Simulation summary

LiCo4PBi2 (space group No. 123); PBEsol (remark: doubtful); density of states within about 0.2 eV of the Fermi level 1.115 states/eV per atom; spin polarisation near the Fermi level -15.23 %
β-Li3Sb, (111) biaxial strain, ε = -1.2%; GLLB-SC; hole mass (harmonic mean over directions) 0.315 m_e
KAu3NI (space group No. 156); PET-OMAD-S (machine-learned potential); energy of formation 0.14 eV per atom
MgSc2O4 (space group No. 139); r2SCAN+rVV10; hole mass (harmonic mean over directions) 1.076 m_e
β-Si3N4, uniaxially strained by +1.5% along [0001]; GFN1-xTB (tight binding); theoretical band gap 5.01 eV [measured: unstrained Si3N4 (c (cubic), Fd-3m): band gap = 4.8 eV]
ScTaO4 (space group No. 7), (010) biaxial strain, ε = -1%; PBEsol; volume 10.6 Å³ per atom
ordered Ti0.5Zr0.5O2 (space group No. 115); LDA (remark: doubtful: it includes the strain energy of another functional's geometry); energy of formation -3.59 eV per atom [measured: ZrTiO4 (Pbcn): formation enthalpy = -2024.1 kJ/mol (298 K)]
ordered Ga0.5Al0.5P (space group No. 10); PBE (remark: doubtful: it includes the strain energy of another functional's geometry); energy of formation -0.31 eV per atom
rock-salt TiN (space group Fm-3m), +1% biaxial strain in the (001) plane; GFN1-xTB (tight binding) (remark: without LO-TO splitting); top optical phonon 307 cm⁻¹
Ir2Se3 (space group No. 60), (001) biaxial strain, ε = -1.5%; PBEsol; lattice constant a 8.750 Å; lattice constant b 6.224 Å; lattice constant c 6.532 Å; density 11.60 g/cm³; mean distance to the nearest neighbour 2.436 Å; shortest distance from Ir to its first shell of neighbours 2.430 Å
InAl2P3 (space group No. 156), at a pressure of 2 GPa; PBE; lattice constant a 3.961 Å; lattice constant c 9.726 Å; density 3.289 g/cm³; mean distance to the nearest neighbour 2.388 Å; shortest distance from Al to its first shell of neighbours 2.348 Å; longest distance from Al to its first shell of neighbours 2.403 Å
O3-NaCoO2; GW (G₀W₀@PBE); theoretical smallest direct gap 1.801 eV
NaCs3BrICl2 (space group P4/mmm); r2SCAN; theoretical band gap 4.24 eV
NaCu3O2 (space group No. 166); TPSS; theoretical band gap 1.33 eV
TiTaCSi (space group No. 123); MACE-MPA-0 (machine-learned potential); elastic constant C44 65.70 GPa; Poisson's ratio (Hill average) 0.261; longitudinal speed of sound in a polycrystal 6.108 km/s; transverse speed of sound in a polycrystal 3.473 km/s; elastic Debye temperature 481.3 K
Bi2Te2S, sheet; PW91; mean electron mass 0.10 electron masses